Simulation summary

* AlIn$_2$ScN$_4$ (100) surface (I-4), 7.2 Å thick layer: MS0 (remark: doubtful: it includes the strain energy of another functional's geometry) γ$_{surf}$ 2.90 J/m^2
* Sc3NiAl3Si2 (P-62m), (10-10) surface, 17.0 Å film: HISS calculated band gap 0.00 eV
* InSb2Se4 (C2/m): MS1 DOS within ~0.4 eV of E$_F$ 0.372 states/eV per atom
* Sn$_2$Pb$_6$S$_7$Se (Pmmm), In$_{\mathrm{Sn}}$ defect, 1 of 4 replaced: hybrid DFT (HSE06) calculated E$_{gap}$ (HOMO-LUMO) 0.000 eV